Computed values

orthorhombic CaPtSb (space group Pnma, orthorhombic), (001) surface plane, Ca-terminated, with PtSb beneath by DFT-r2SCAN -> surface energy γ 1.07 J/m²
1T-TaS$_2$ by r2SCAN+rVV10 -> total DOS at the Fermi energy calculated with SOC 0.51 per eV per atom, binding energy per atom relative to free atoms (SOC included) 5.85 eV per atom [measured: TaS2 (phase not stated): cohesive energy 5.87 eV per atom]
monoclinic Ag$_2$HgGeTe$_3$S (space group Cm, monoclinic), (110) surface plane, terminated by half a plane of Te, with Hg beneath, from the bulk band edges by DFT-HSE06 -> EA 4.61 eV
orthorhombic NiCrO$_4$ (space group Cmcm, orthorhombic), (110) surface plane, O-terminated, with Cr and 2 O beneath, from the bulk band edges by r2SCAN+U -> ionization potential 9.40 eV
tetragonal AgMg$_2$InS$_4$ (space group I$\bar{4}$2m, tetragonal), (110) surface plane, Mg$_2$S$_2$-terminated, with AgInS$_2$ beneath, from the bulk band edges by DFT-r2SCAN -> ionization potential 6.28 eV
SrB2O4 (space group Pbcn), N on O's site, site 8d at 0.21 0.35 0.15, in the growth that favours it most by r2SCAN with HSE06 band edges -> defect formation energy E^f for a mid-gap Fermi level 1.97 eV
zinc-blende GaAs (space group F-43m), Si on As's site next to a vacancy of As by DFT-HSE06 -> metastable (+1/+2) charge transition level above the VBM 0.46 eV, metastable (+1/+2) charge transition level below the CBM 0.89 eV, metastable (0/+1) charge transition level above the VBM 0.11 eV, metastable (0/+1) charge transition level below the CBM 1.24 eV, metastable (−1/0) charge transition level above the VBM 1.15 eV, metastable (−1/0) charge transition level below the CBM 0.20 eV
tetragonal scheelite BiVO$_4$ (space group I4$_1$/a, tetragonal), Cr on the vanadium site by r2SCAN with HSE06 band edges -> E$_{ZPL}$ (hole capture, initial charge 0) 1.94 eV, lattice reorganization energy λ (h⁺ capture, initial q = 0) 0.75 eV, avg. phonon energy (h⁺ capture at q = 0) 75 meV, HR factor S, lower limit (h⁺ capture, charge state 0) 9.9, classical barrier ΔE$_b$ for non-radiative hole capture in the 0 charge state 0.48 eV, PL peak position for radiative hole capture by the 0 charge state 1.19 eV
V$_x$Mo$_{1-x}$P$_4$ (x = 0.75) (space group C2/c, monoclinic), random solid solution by DFT-r2SCAN -> ΔH$_f$ -0.43 eV per atom
hexagonal SiC (space group P6$_3$mc, hexagonal), C-site vacancy, Wyckoff site 2a, x = 0, y = 0, z = 0.17 by r2SCAN with HSE06 band edges (remark: further charges may be stable) -> unpaired electron count at charge +2 0.00, unpaired electron count at charge +1 1, unpaired electron count at charge 0 0.00, unpaired electron count at charge -1 1
monoclinic ScWN$_3$ (space group P2$_1$/m, monoclinic), W antisite on the Sc site by r2SCAN with HSE06 band edges -> E$_{ZPL}$ (hole capture, initial charge +2) 1.55 eV, lattice reorganization energy λ (h⁺ capture, initial q = +2) 0.26 eV, avg. phonon energy (h⁺ capture at q = +2) 78 meV, HR factor S, lower limit (h⁺ capture, charge state +2) 3.3, classical barrier ΔE$_b$ for non-radiative hole capture in the +2 charge state 1.65 eV, PL peak position for radiative hole capture by the +2 charge state 1.30 eV
cubic InAl$_3$P$_4$ (space group P$\bar{4}$3m, cubic), In-site vacancy by r2SCAN with HSE06 band edges (remark: further charges may be stable) -> zero-phonon line for electron capture in charge state +3 1.44 eV, relaxation energy for electron capture in charge state +3 0.24 eV, mean phonon energy ħω for electron capture at q = +3 19 meV, lower-bound estimate of the Huang–Rhys parameter S for electron trapping in charge state +3 12.4, classical nonradiative multiphonon (NMP) barrier for electron capture in charge state +3 1.54 eV, peak photon energy emitted if electron capture by the +3 charge state is radiative 1.21 eV